Calculated properties

Task: estimate the GGA-PBEsol result for C at the Σ7 (321)[-111] symmetric tilt grain boundary in fcc Cu (one solute atom per 0.96 nm²) (remark: only its sign in r2SCAN was checked against measurements).
Answer: ΔW_sep per solute atom (Rice-Wang), solute at the most stable site of either fracture surface, negative for embrittlement 0.02 eV